Simulation summary

[RPBE-D3//r2SCAN+rVV10] atomic H adsorbed on bare bixbyite Y2O3(111), coverage 0.52 per nm² (remark: not checked against measurements): adsorption energy, negative when adsorption is favourable = -1.81 eV, adsorption energy with respect to 1/2 H2(g) = 0.48 eV
[B2GP-PLYP-D3(BJ)//ωB97X-D3(BJ)] vapor-phase elimination of atomic O from ReO2 to give ReO (remark: not checked against measurements; a ground state's spin is unsure; lacks the spin-orbit correction): bond dissociation energy D_0 = 6.99 eV